First-principles data

Crystal; Symmetry; Theory; Energy relative to the composition-weighted average of HgI2Cl and HgI2Br in their P1 forms [meV/atom]
Hg2I4BrCl; P1; SCAN+rVV10; 1.296